Computed values

RPBE gives the Ta-W compound Ta₅W₃ in P4/mmm, #123 an adsorption energy of H by RPBE of -0.84 eV.
r2SCAN+U predicts that the yttrium copper titanium oxide Y₇Cu₁₆TiO₃₂ in P1, #1 has a calculated band gap of 0.45 eV.
evGW0 from r2SCAN predicts that Ga4AsP3 in P-43m has a least direct gap by evGW0 of 2.15 eV.
HSEsol gives TaZn₈GaSi₆Sb₁₆ in I-4, #82 (without spin polarization) a volume of 27.2 Å³/atom.
DFT (r2SCAN) predicts that the Nd-Ni-Ga compound Nd₃Ni₆Ga₂ in Im-3m, #229 has a density of 8.42 g/cm³, an energy above competing phases of 15 meV/atom and a states at Fermi level of 0.73 per eV per atom.
r2SCAN+rVV10 predicts that the barium ruthenium oxide Ba₃RuO₆ in P2₁/c, #14 has a volume of 16.4 Å³/atom.
DFT (r2SCAN) gives the Dy-Mg-In compound DyMg₂In₃ in P4/mmm, #123 (remark: 4f moments left out) a magnetic moment of 0.07 μB/atom.
r2SCAN+rVV10 gives Hf₄BN₃(01-18) in R-3m, #166 a surface energy of 1.89 J/m2.
DFT (r2SCAN) predicts that NaBa₄Al₂B₈O₁₈Br₃(1 1 0) in P4₂nm, #102 has a surface energy of 0.85 J/m2.
DFT (r2SCAN) gives the (0 0 1) surface plane of magnesium vanadium oxide MgV₂O₆ in C2/m, #12 a surface energy of 0.53 J/m2.
DFT (r2SCAN) gives the potassium palladium sulfide K₂PdS₂ in Immm, #71 a shear modulus of 20 GPa and a Young's modulus of 51 GPa.
DFT (r2SCAN) predicts that the (001) surface of SrMgPd in Pnma has a surface energy of 0.75 J/m2.
DFT (r2SCAN) gives La₂O₂Te(1 0 3) in I4/mmm, #139 an ionization potential of 3.63 eV.
r2SCAN, against HSE06's band edges gives interstitial F (Fᵢ) in scheelite ErVO₄ (remark: 4f levels left out) a defect's donor level, below the conduction-band bottom of 2.39 eV, a defect's acceptor level, above the valence-band top of 1.88 eV and a defect's deepest level, from the nearer band edge of 1.88 eV.
DFT (r2SCAN) gives the (0 0 1) surface plane of scandium platinum germanide Sc₄PtGe₃ in Pmm2, #25 (remark: on the first side of (001), next to Ge and Sc) a barrier to splitting gaseous N2 in r2SCAN of 0.97 eV and an energy of N2's fragments side by side in r2SCAN of -0.75 eV.
r2SCAN+U predicts that the tantalum vanadium oxide Ta₂VO₆ in P4₂/mnm, #136 has a shear modulus of 93 GPa and a Young's modulus of 243 GPa.